First-principles data

CoPt in P-3m1, trigonal, +0.5% equibiaxial strain in (0001)
functional: MS0
magnetic moment: 1.13 Bohr magnetons per atom
experiment: unstrained CoPt (L1_0, P4/mmm): saturation moment per atom 0.95 μB (sample only partially ordered, neutron diffraction)